First-principles data

O substituting for one Mo atom at a depth of 3.1 Å in Si-terminated tetragonal MoSi2(112), O shifts off the site during geometry optimization | r²SCAN+rVV10 on rescaled rev-vdW-DF2 geometries (remark: the same calculation in rev-vdW-DF2 missed its lab check on pure metals) | substitution energy (O taken from gaseous H2O minus H2, Mo returned to solid Mo): 3.17 eV | segregation energy (from the like site 5.0 Å deep, negative if this site is favored): -0.87 eV
Al-terminated RuAl(100) surface with one Al atom at 2.8 Å depth replaced by Ti | rev-vdW-DF2 (remark: this method missed its lab check on pure metals) | substitution energy (Ti taken from solid Ti, Al returned to solid Al): -0.56 eV | segregation energy (from the like site 5.8 Å deep, negative if this site is favored): 0.09 eV
one Ag-for-Si substitution 3.1 Å deep in C54-type TiSi2(111) with Si termination, c > b > a cell setting | BEEF-vdW on rescaled rev-vdW-DF2 geometries (remark: the same calculation in rev-vdW-DF2 missed its lab check on pure metals; the clean surface is partly reconstructed) | substitution energy (Ag taken from solid Ag, Si returned to solid Si): 1.93 eV | segregation energy (from the like site 4.4 Å deep, negative if this site is favored): -0.23 eV
stepped Rh(211) with one Rh atom at a depth of 2.2 Å replaced by Sn | rev-vdW-DF2 (remark: this method missed its lab check on pure metals) | substitution energy (Sn taken from solid α-Sn, Rh returned to solid Rh): -0.75 eV | segregation energy (from the like site 4.5 Å deep, negative if this site is favored): -0.39 eV